Formula  Symmetry  Theory  Cell volume per atom [Å³/atom]
cubic Ti3Bi  Pm-3n  SCAN+rVV10  18
orthorhombic magnesium gallate  Cmcm  SevenNet-0 (machine-learned potential)  10